amorphous InGaZnO<sub>4</sub> generated with a cooling rate of 3 K/ps, O atom (bonded to 2 In, 1 Ga and 1 Zn; 3.13 Å from the defect) at an O vacancy (charge 0; the missing O was bonded to 2 In and 1 Ga; nearest metals Ga at 1.6 Å, In at 1.8 Å, In at 2.4 Å, Ga at 3.3 Å and Zn at 3.4 Å) by LAK on r²SCAN geometries (remark: such values missed their lab check; a learned potential made the glass) → quadrupole coupling C_Q of ¹⁷O 2.02 MHz
a-In–Ga–Zn–O with cation ratio In:Ga:Zn = 2:1:2, O atom (bonded to 1 In, 2 Ga and 1 Zn; to 1 In and 2 Ga without the defect; 2.87 Å from the defect) at interstitial H (charge +1; as a hydroxyl; nearest metals Ga at 2.3 Å, Ga at 2.5 Å, Zn at 2.7 Å, Ga at 3.3 Å and In at 3.3 Å) by LAK on r²SCAN geometries (remark: such values missed their lab check; a learned potential made the glass; includes a lasting rearrangement of the glass) → quadrupole coupling C_Q of ¹⁷O 2.69 MHz
a-In–Ga–Zn–O with cation ratio In:Ga:Zn = 2:3:1, O atom (bonded to 2 In, 1 Ga and 1 Zn at 1.88 to 2.28 Å), defect-free quenched configuration #2 by r2SCAN (remark: such values missed their lab check; a learned potential made the glass) → quadrupole coupling C_Q of ¹⁷O -3.02 MHz, field-gradient asymmetry η 0.37
a-In–Ga–Zn–O with cation ratio In:Ga:Zn = 2:2:1, O atom (bonded to 2 In and 1 Ga; 3.12 Å from the defect) at interstitial H (charge -1; as a hydroxyl; nearest metals Ga at 2.3 Å, Ga at 2.8 Å, In at 2.9 Å, Zn at 2.9 Å and In at 3.3 Å) by r2SCAN (remark: such values missed their lab check; a learned potential made the glass; metals trap two of the electrons, and in HSE06 such forms are almost never as stable as charge +1; includes a lasting rearrangement of the glass) → quadrupole coupling C_Q of ¹⁷O 4.08 MHz, field-gradient asymmetry η 0.79
a-In–Ga–Zn–O with cation ratio In:Ga:Zn = 10:1:1, O atom (bonded to 4 In at 2.14 to 2.23 Å), defect-free quenched configuration #4 by LAK on r²SCAN geometries (remark: such values missed their lab check; a learned potential made the glass) → quadrupole coupling C_Q of ¹⁷O 1.21 MHz
a-In–Ga–Zn–O with cation ratio In:Ga:Zn = 1:3:2, O atom (bonded to 1 In, 1 Ga and 1 Zn; 3.26 Å from the defect) at interstitial H (charge +1; as a hydroxyl; nearest metals Ga at 2.4 Å, Zn at 2.5 Å, Ga at 2.9 Å, In at 3.0 Å and In at 3.0 Å) by HSE06 on r²SCAN geometries (remark: such values missed their lab check; a learned potential made the glass) → quadrupole coupling C_Q of ¹⁷O 4.67 MHz
amorphous GaZnO_x (Ga/Zn = 1/5), O atom (bonded to 3 Zn; to 4 Zn without the defect; 1.71 Å from the defect) at interstitial H (charge +1; as a hydroxyl; nearest metals Zn at 2.4 Å, Zn at 2.4 Å, Zn at 2.6 Å, Zn at 2.8 Å and Zn at 2.8 Å) by r2SCAN (remark: such values missed their lab check; a learned potential made the glass; includes a lasting rearrangement of the glass) → quadrupole coupling C_Q of ¹⁷O 4.11 MHz, field-gradient asymmetry η 0.58
a-In–Ga–Zn–O with cation ratio In:Ga:Zn = 2:1:1, O atom (bonded to 1 In, 2 Ga and 1 Zn; to 2 Ga and 1 Zn without the defect; 3.22 Å from the defect) at an O vacancy holding two H (charge +2; as one H on metal and a hydroxyl; the missing O was bonded to 2 Ga and 1 Zn; nearest metals Ga at 1.8 Å, Ga at 1.9 Å, Zn at 2.1 Å, Ga at 2.5 Å and Ga at 3.7 Å) by LAK on r²SCAN geometries (remark: such values missed their lab check; a learned potential made the glass) → quadrupole coupling C_Q of ¹⁷O -3.42 MHz